* La2InGe2 (P4/mbm): isotropic Eliashberg theory in r2SCAN isotropic Eliashberg T_c (r2SCAN) 1.0 K
* Ta2V3Ge (P63/mmc): the bands' velocities (r2SCAN, with PBEsol's spin-orbit correction) unscreened plasma frequency ω_p from the r²SCAN functional 2.92 eV
* Sc2Zn3Ga3 (Pmmm): DFT-r2SCAN calculated band-gap energy 0.00 eV
* trirutile MgSb2O6, temperature: 300, grain: 50, mass of: Mg, mass: 65.4: Boltzmann equation in r2SCAN, with Mg's mass set to 65.4 share of κ_lat due to interband phonon tunnelling at room temperature (r2SCAN, Boltzmann equation, mass substitution on one element) 1.05 %, four-phonon scattering fraction for heat-carrying modes at room temperature from the Boltzmann transport equation with r2SCAN and an altered atomic mass for one element 3.1 %, mean free path Λ_50 at which the normalized cumulative κ_lat reaches 0.5 (r²SCAN BTE, one element's mass modified, T = 300 K) 102.7 nm, BTE-calculated LTC along the a axis at room temperature using r2SCAN with one element assigned a different mass 29.38 W m-1 K-1, κ_L along b at room temperature (r2SCAN, phonon BTE, modified mass for one element) 29.38 W m-1 K-1, κ_ph ∥ c (300 K, phonon BTE, DFT-r2SCAN, modified mass for one element) 34.86 W m-1 K-1